DFT results

At the r2SCAN level, tetragonal V-Ru-Zn compound VRu2Zn [No. 123] shows an ab-plane ρ × λ of 8.315 10⁻¹⁶ Ω m² and a ρ0λ along c of 15.27 10⁻¹⁶ Ω m².
At the PBEsol level, orthorhombic nickel germanide (NiGe2) [No. 58] shows an electronic DOS in a window of about ±0.4 eV centered on the Fermi energy of 0.385 states/eV per atom, a Voigt–Reuss–Hill shear modulus of 58.73 GPa, a Hill Young's modulus EH of 152.1 GPa, a maximum zone-centre vibrational frequency of the computational cell of 278.5 cm^-1, a polycrystalline Poisson's ratio ν (Hill average) of 0.295 and a longitudinal wave velocity of the polycrystalline aggregate of 5.193 km/s.